According to DFT (r2SCAN), Fe3PtP8 (P2/m) has a density of states at the Fermi level of 0.14 per eV per atom.
At the DFT (r2SCAN) level, Ag5MgS4 (Immm) shows a density of states at the Fermi level of 0.38 per eV per atom.
At the DFT (r2SCAN) level, Mg2Pd3Sb2 (R3m) shows a density of states at the Fermi level of 0.39 per eV per atom.
According to DFT (r2SCAN), Sc3RhIr2Sn3 (P-62m) has a density of states at the Fermi level of 0.44 per eV per atom.
According to DFT (r2SCAN), NiIr2Zn8 (Immm) has a density of states at the Fermi level of 0.29 per eV per atom.
At the DFT (r2SCAN) level, Ti2RhIr (Cmmm) shows a density of states at the Fermi level of 1.06 per eV per atom.
At the DFT (r2SCAN) level, FeCoRh4 (P4/mmm) shows a density of states at the Fermi level of 1.13 per eV per atom.
At the DFT (r2SCAN) level, Sc2Rh3In (P-3m1) shows a density of states at the Fermi level of 0.19 per eV per atom.
At the DFT (r2SCAN) level, GdPt3 (Pm-3m) shows a density of states at the Fermi level of 0.69 per eV per atom.
According to DFT (r2SCAN), orthorhombic Mo2C has a density of states at the Fermi level of 0.51 per eV per atom.
At the r²SCAN+rVV10 level, La4GeAs2Te (P2/m) shows a density of states at the Fermi level of 0.15 per eV per atom.
According to r²SCAN+U, AgNi3O2F6 (P-3m1) has a density of states at the Fermi level of 0.22 per eV per atom.
According to DFT (r2SCAN), CoPd2Pt5 (I4/mmm) has a density of states at the Fermi level of 1.06 per eV per atom.
At the DFT (r2SCAN) level, LaPd2AsP (P4/nmm) shows a density of states at the Fermi level of 0.32 per eV per atom.
At the r²SCAN+U+rVV10 level, KCuPuCl6 (P-1) shows a density of states at the Fermi level of 0.55 per eV per atom.
At the DFT (r2SCAN) level, Ir3ZnAl2 (P4/mmm) shows a density of states at the Fermi level of 0.16 per eV per atom.
At the DFT (r2SCAN) level, Zr4CoN2 (Cmcm) shows a density of states at the Fermi level of 0.42 per eV per atom.
At the DFT (r2SCAN) level, NbPt3Al2 (P4/mmm) shows a density of states at the Fermi level of 0.46 per eV per atom.
At the r²SCAN+rVV10 level, Rb2Pd2NpTe4 (C2/m) shows a density of states at the Fermi level of 0.46 per eV per atom.
At the DFT (r2SCAN) level, TaW8 (I4/mmm) shows a density of states at the Fermi level of 0.35 per eV per atom.
According to DFT (r2SCAN), CuAl (Cm) has a density of states at the Fermi level of 0.19 per eV per atom.
According to DFT (r2SCAN), Sc2CuAu (P4/mmm) has a density of states at the Fermi level of 0.66 per eV per atom.
At the DFT (r2SCAN) level, La2CoC4 (Ibam) shows a density of states at the Fermi level of 0.25 per eV per atom.
At the DFT (r2SCAN) level, Zr6Mn2Au (Immm) shows a density of states at the Fermi level of 0.90 per eV per atom.